α-cristobalite SiO2(101) with 4.9 single silanols per nm², after adding 4.9 HCl per nm², one impact of a neutral 25 eV Ar atom, incident along the normal, aimed at a point 0.1 Å from the highest Si atom, on a line that passes 1.42 Å from Cl 2.3 Å above the top and 0.07 Å from H 0.8 Å above the top, slab at 0 K, depths below the host's highest atom, negative above it by r2SCAN molecular dynamics (remark: the total energy wasn't well conserved; one trajectory, not a mean) => gain in potential energy (at 1.2 fs) 0.00 eV, gain in potential energy (at 7.1 fs) 0.09 eV, gain in potential energy (at 13 fs) 0.81 eV, gain in potential energy (at 19 fs) 3.51 eV, gain in potential energy (at 24 fs) 5.75 eV, gain in potential energy (at 26.7 fs) 5.29 eV
Au self-diffusion along the Σ5 (210)[001] symmetric tilt grain boundary in fcc Au by r2SCAN (remark: this method missed its lab check; may depend on the cell's width) => activation energy in the easiest direction minus the bulk's -0.41 eV
a-InGaZnO$_4$ surface at a coverage of 6.9 OH/nm², band of the In-O stretch of OH bonded to Al and In (mixed with the bend of OH bonded to Al and In; the higher in wavenumber of 2 such; one mode per cell) at the reacting site before the step O-H* + O-AlMe2* → (O)2AlMe* + CH4 (earlier: AlMe3 monomer binds at O-H and loses Me as CH4), cell area 1.2 nm² by rev-vdW-DF2 (remark: such values missed their lab check in r2SCAN+rVV10; one small patch, and a learned potential made the glass) => harmonic wavenumber 391 cm-1
a-InZnO (In:Zn = 1:3), In atom (neighbours O at 2.14, 2.16, 2.19, 2.26, 2.32 and 2.37 Å; nearest metal Zn at 3.03 Å; 2.49 Å from the defect) at interstitial H (charge +1; as a hydroxyl; nearest metals Zn at 2.3 Å, In at 2.5 Å, In at 2.5 Å, In at 2.7 Å and In at 2.8 Å) by LAK ΔSCF on r2SCAN geometries (remark: not checked against measurements; a learned potential made the glass; without the cell's charged background, about 0.2 eV higher per unit of positive charge) => core-level In 3d binding-energy shift (relative to its element's mean in the defect-free film) 0.43 eV
SnO$_2$ (rutile, P4₂/mnm, clean (110) surface), top Sn atom (originally bonded to 5 O) carrying 4 tfac (the surface has 4 H on its O atoms; tfac = trifluoroacetylacetonate), 1.29 nm² surface cell by r2SCAN+rVV10 (remark: a state may be metastable; crowded by its periodic images; sensitive to the slab's thickness) => Bader charge of the Sn atom 2.67 e, total Bader charge of the ligands -2.92 e, outward displacement of the Sn atom 2.77 Å, length of the Sn atom's shortest bond to the surface 2.03 Å, number of the Sn atom's remaining bonds to the surface 2
mono-F-terminated Ge(110), one F per top-layer Ge, etch step (*Ge)(*GeF)2GeF + F(g) → (*GeF)2GeF2 + *Ge• (F• breaking the Ge-Ge back bond), 1.36 nm² surface cell by rev-vdW-DF2//r2SCAN+rVV10 (remark: not checked against measurements) => reaction energy (from the separated reactants to the product) -3.26 eV
Si(100)-(2×1), with one Cl on each dimer atom, one impact of a neutral 50 eV Xe atom, incident along the normal, aimed at a point 0.1 Å from the highest Si atom, on a line that passes 0.75 Å from Cl 1.9 Å above the top and 0.10 Å from Si at the top, slab at 0 K, at the moment of the greatest force on the projectile by HSE06 on r2SCAN geometries (remark: not checked against measurements; one trajectory, not a mean) => potential energy (relative to the slab at rest and the projectile far away) 11.47 eV
thermal ALD of molybdenum on Mo(110) with Cp2MoH2 as the precursor, O$_2$ as the first reactant gas and H$_2$ as the second, doses: 10 Pa for 2 s then 100 Pa for 10 s then 100 Pa for 10 s, with 5 s purges by a mean-field microkinetic model on RPBE//rev-vdW-DF2 (worse than guessing on published processes) (remark: this model missed its lab check; the precursor already loosens a ligand as it lands; the model has no sink for the precursor's carbon, so any that stays limits growth; saturation is unsure, as dense layers rebuild the surface; no growth of Mo, with solid Mo4O11 favoured; that may be false, as this functional puts deposition too far uphill; not yet steady) => net Mo growth per cycle (100 °C) 0.00 atoms/nm²
bare Ta(110), reaction ZnEt2 → ZnEt* + Et* (dissociative adsorption), 1.23 nm² cell by r2SCAN+rVV10 (remark: not checked against measurements) => adsorption energy before reaction (negative if bound) -2.03 eV, reaction energy (from the separated reactants to the product) -3.13 eV, reaction energy (from the separated reactants to the product, at the best site found) -3.24 eV
hydroxyl-terminated MgO(111) with 13.1 bridging OH groups per square nanometer, Mo atom (bonded to 2 O and 2 Cl, and to O of the surface) of intact adsorbed MoO2Cl2, surface concentration Γ = 1.09 nm⁻² by r2SCAN on r2SCAN+rVV10 geometries (remark: a bond of the surface opens; less sure, as electrons probably drifted into a level that the hole pulls down) => Bader charge of Mo (with the core hole, counting its charge) 2.18 e, adsorbate's gain of Bader electrons with the core hole (which overstates the charge transfer) 0.55
a-InZnO (In:Zn = 1:1), O atom (neighbours Zn at 1.87 Å (which has 3 O), Zn at 1.94 Å (4 O), Zn at 2.03 Å (4 O), Zn at 2.14 Å (4 O); 2.28 Å from the defect) at an O vacancy (charge +2; the missing O was bonded to 1 In and 2 Zn; nearest metals Zn at 2.1 Å, Zn at 2.1 Å, In at 2.5 Å, In at 3.4 Å and Zn at 3.5 Å) by r2SCAN with a full core hole (remark: such values missed their lab check; a learned potential made the glass) => shift of the onset of the O K-edge absorption (relative to the same atom without the defect) -0.19 eV, shift of the centroid of the O K-edge absorption (relative to the same atom without the defect) -0.05 eV
ZrSi$_2$ (zirconium disilicide) [Cmcm], free-standing (001) slab, 0.73 nm thick,, 4-layer slab by RPBE on rescaled r2SCAN geometries (remark: this method missed its lab check on elements' work functions) => work function 4.21 eV
GaAs (gallium(III) arsenide), $\mathrm{F_{i}}$, q = -1 by r2SCAN + T-matrix (remark: not checked against measurements; the defect's scattering is probably a little low; a charged defect's resonance can depend on the cell's size) => lowest resonant phonon-scattering frequency (sharp or broad, from the scattering phase shifts) 1.1 THz
chlorine diffusing along a symmetric Σ3 (112)[1$\bar{1}$0] tilt boundary in FCC copper by PBEsol (remark: the same calculation in r2SCAN missed its lab check) => segregation energy from its most stable site in bulk Cu (negative if bound) -0.50 eV
zinc-blende ZnS, $\mathrm{P_{Zn}}$ by HSE06 => emission width at 300 K (hole capture at charge 0) 0.55 eV
α-aluminium oxide, $\mathrm{Rh_{Al}}$, charge +1, spin 1/2, about C1 symmetry, nucleus: Al with 6 O at 1.83 to 2.01 Å, 2.84 Å from the atom with the most spin by r2SCAN on HSE06 geometries => quadrupole coupling eQVzz/h of ²⁷Al -2.41 MHz, net spin on the atom (in its Voronoi cell) 0.002 electrons
t-phase Hf$_{0.5}$Zr$_{0.5}$O$_2$ (P42/nmc) with 3.12% Ba (cation-site basis) and 1.56% compensating O vacancies (O-site basis), epitaxially strained to the (111) plane of the polar phase at -2% biaxial strain, in its own lowest-energy orientation, single Zr$_{16}$Hf$_{15}$BaO$_{63}$ SQS by LDA (remark: the same calculation in r2SCAN+rVV10 missed its lab check; the tetragonal cell is distorted, and is tetragonal only on average) => energy relative to the polar Pca21 film 5.4 meV per formula unit
adsorbate-free anatase TiO$_2$(101), reaction Ti(OiPr)4 → Ti(OiPr)3* + OiPr* (dissociative adsorption), 1.16 nm² surface cell by r2SCAN+rVV10 => length of the new Ti-O bond in the product (shorter of two) 1.77 Å, length of the new Ti-O bond in the product (longer of two) 1.85 Å
the product complex of the gas-phase abstraction Mo((CH3)3CN)2Cl2 + SiH3 → Mo((CH3)3CN)2Cl + SiH3Cl, doublet by r2SCAN-D4//ωB97X-D3(BJ) (remark: not checked against measurements) => enthalpy at 298 K relative to the separated reactants -50.9 kJ/mol
pristine m-ZrO$_2$($\bar{1}$11), ordered monolayer of the phosphonic acid C12H11O3P (R-PO(OH)2 → RPO3H* + H*, R = biphenyl-4-yl, H* on a surface anion) by optB88-vdW on rev-vdW-DF2 geometries (remark: this kind of calculation missed its lab check; at one density or more, a proton has passed between the heads, so the equation gives their average form; at one density or more, protons moved, so the layer isn't quite the equation's product) => packing density with the lowest energy per molecule (out of 2.25 and 4.51) 2.25 molecules/nm²
first transition state in the aqueous oxidation of the Si-C bond of Si(OH)2F-CH2SiH3 (a cluster model of SiC or SiCO) by H2O2, 3 further explicit waters, etchant at 1 mol/L, multistep oxidation; at this point: Si-O forms and H transfer by B3LYP-D4/C-PCM => Si-C distance (bond to the leaving group) 1.864 Å, magnitude of the imaginary frequency 419 cm-1, Si-O distance (forming bond) 1.947 Å, angle between the forming bond and the bond to the leaving group 86 degrees
amorphous In-Ga-Zn oxide (In:Ga:Zn = 2:1:3), O atom (bonded to 1 In and 3 Zn; 2.51 Å from the defect) at an O vacancy holding one H (charge -1; as H on metal; the missing O was bonded to 1 In and 2 Zn; nearest metals Zn at 1.2 Å, In at 1.8 Å, Zn at 2.0 Å, Zn at 3.2 Å and Zn at 3.3 Å) by r2SCAN (remark: not checked against measurements; a learned potential made the glass; it may ionize in a larger cell; metals trap two of the electrons, and in HSE06 such forms are almost never as stable as charge +1; without the cell's charged background, about 0.2 eV higher per unit of positive charge; with the core hole its sign may differ) => initial-state O 1s binding-energy shift (relative to its element's mean in the defect-free film) -0.29 eV, initial-state O 1s binding-energy shift (relative to the same atom without the defect) -0.17 eV
WC (tungsten carbide) [P$\bar{6}$m2], one P atom captured by the C monovacancy, phosphorus with 6 W and 8 C in its coordination shell by r2SCAN => shortest P-W distance 2.30 Å, shortest P-C distance 2.85 Å, distance of P from the nearest ideal C site (a vacated one) 0.00 Å
the aqueous cleavage of the Si-Si bond of SiF3-SiF3 (a cluster model of silicon) by F⁻, 3 further explicit waters, etchant at 1 mol/L, associative path by PBE0-D3(BJ)/SMD//B3LYP-D4 (remark: this method missed its lab check) => Gibbs energy barrier at 25 °C (largest rise from the reactants or any minimum reached first) 52.6 kJ/mol, log10 of the Eyring rate per bond in s⁻¹ (25 °C, 1 mol/L of etchant) 3.6